TiTaMn6 in Pmm2
functional: r²SCAN
volume: 15 Å³ per atom

La2Th4O11 in Cm
functional: r²SCAN
bulk modulus: 160 GPa